Simulation summary

SrAs (space group P-6m2), Pb substituting for As, 6.25% Pb by r2SCAN → lattice constant a 4.879 Å, lattice constant c 6.148 Å, mean distance from the doped site to its nearest neighbour 2.937 Å, change in volume per atom 1.877 %
tetragonal Nb-Fe compound Nb₂Fe (space group I4/mmm) by r2SCAN → lattice constant a 3.131 Å, lattice constant c 9.809 Å, density 8.345 g/cm³, mean distance to the nearest neighbour 2.692 Å, shortest distance between two atoms 2.692 Å
chalcopyrite cadmium germanium phosphide (space group I4̄2d) by HSE06 → lattice constant a 5.762 Å, lattice constant c 10.84 Å [expt.: a = 5.738, c = 10.765 Å (chalcopyrite, single crystal, X-ray diffraction)]
trigonal strontium ruthenium oxide SrRu₂O₆ (space group P3̄1m), manganese incorporated on the ruthenium sublattice (Mn_{Ru}), substituted fraction x = 1/6 by r2SCAN → lattice constant a 5.163 Å, lattice constant c 5.281 Å, mean distance from the doped site to its 6 nearest neighbours 1.885 Å, change in volume per atom -0.446 %
tetragonal ordered Ge₀.₅Si₀.₅O₂ (space group I4̄) by r2SCAN → lattice constant a 4.961 Å, lattice constant c 7.440 Å
cubic indium cobalt antimonide InCoSb (space group F4̄3m) by r2SCAN → lattice constant a 6.147 Å
beta-GaS (space group P63/mmc), Cr substituting for Ga, 1 in 16 by r2SCAN+D3(BJ) → lattice constant a 3.589 Å, lattice constant c 15.35 Å, mean distance from the doped site to its 4 nearest neighbours 2.341 Å, change in volume per atom -0.108 %
monoclinic ordered Hg₀.₄Zn₀.₆S₀.₂Te₀.₈ (space group Cm) by r2SCAN → lattice constant a 7.550 Å, lattice constant b 4.370 Å, lattice constant c 17.95 Å, density 6.455 g/cm³, mean distance to the nearest neighbour 2.593 Å, mean distance from S to its 4 nearest neighbours 2.559 Å
BaIn2S2Se2 (space group Cccm), N substituting for S, 1 in 8 by HSE06 → lattice constant a 6.677 Å, lattice constant b 11.33 Å, lattice constant c 11.09 Å, mean distance from the doped site to its 2 nearest neighbours 2.157 Å, change in volume per atom -1.538 %
orthorhombic magnesium phosphide MgP₂ (space group Cmce), antimony incorporated on the phosphorus sublattice (Sb_{P}) (3-fold site), substituted fraction x = 1/48 by HSE06 → lattice constant a 7.452 Å, lattice constant b 8.374 Å, lattice constant c 10.87 Å, mean distance from the doped site to its 2 nearest neighbours 2.466 Å, change in volume per atom 1.118 %
triclinic ordered In₀.₈Ga₀.₂P₀.₄Sb₀.₆ (space group P1) by r2SCAN → lattice constant a 4.389 Å, lattice constant b 6.188 Å, lattice constant c 11.62 Å
tetragonal CdAg₂SiTe₄ (space group I4̄2m) by HSE06 → lattice constant a 6.298 Å, lattice constant c 12.76 Å, density 5.684 g/cm³, mean distance to the nearest neighbour 2.638 Å, shortest distance between two atoms 2.531 Å
YRhH6 (space group R-3m) by r2SCAN → lattice constant a 4.425 Å, lattice constant c 11.63 Å
tetragonal HfTiCN (space group P4mm), zirconium incorporated on the titanium sublattice (Zr_{Ti}) (next to 5 C and 1 N), substituted fraction x = 1/12 by r2SCAN → lattice constant a 3.153 Å, lattice constant c 13.45 Å, mean distance from the doped site to its 6 nearest neighbours 2.298 Å, change in volume per atom 1.020 %
orthorhombic Mo-Pt-Ni compound MoPtNi₆ (space group Fmmm) by r2SCAN → lattice constant a 5.212 Å, lattice constant b 7.052 Å, lattice constant c 10.16 Å, density 11.44 g/cm³, mean distance to the nearest neighbour 2.475 Å, mean distance from Mo to its 12 nearest neighbours 2.559 Å
monoclinic AlGaBAs₃ (space group Pm) by PBEsol → lattice constant a 6.640 Å, lattice constant b 3.768 Å, lattice constant c 9.311 Å
rhombohedral calcium iridium oxide Ca₄IrO₆ (space group R3̄c), yttrium incorporated on the calcium sublattice (Y_{Ca}) (8-fold site), substituted fraction x = 1/16 by r2SCAN → lattice constant a 9.328 Å, lattice constant c 11.14 Å, mean distance from the doped site to its 8 nearest neighbours 2.446 Å, change in volume per atom -0.198 %
cubic sodium thallium aluminum fluoride NaTl₂AlF₆ (space group Fm3̄m) by HSE06 → lattice constant a 8.415 Å
monoclinic SnSr₂O₂S₂ (space group C2/m), bromine incorporated on the sulfur sublattice (Br_{S}), substituted fraction x = 1/8 by r2SCAN → lattice constant a 12.20 Å, lattice constant b 3.878 Å, lattice constant c 7.109 Å, mean distance from the doped site to its 2 nearest neighbours 3.028 Å, change in volume per atom 2.900 %
rhombohedral CuLaO₃, gadolinium incorporated on the lanthanum sublattice (Gd_{La}), substituted fraction x = 1/8 by PBEsol → lattice constant a 5.469 Å, lattice constant c 12.98 Å, mean distance from the doped site to its 9 nearest neighbours 2.551 Å, change in volume per atom -0.527 %
1T-platinum(IV) sulfide by r2SCAN+D3(BJ) → lattice constant a 3.552 Å, lattice constant c 5.089 Å [expt.: a = 3.543, c = 5.039 Å (Cd(OH)2 type, 293 K, X-ray powder diffraction)]
trigonal strontium calcium oxide Sr₂CaO₃ (space group P3̄m1) by r2SCAN → lattice constant a 3.561 Å, lattice constant c 8.746 Å
monoclinic Ta-Mo compound TaMo₁₀ (space group C2/m) by r2SCAN → lattice constant a 13.04 Å, lattice constant b 4.470 Å, lattice constant c 6.891 Å
monoclinic CdCu₂GeSTe₃ (space group Cm) by r2SCAN → lattice constant a 8.487 Å, lattice constant b 8.523 Å, lattice constant c 7.124 Å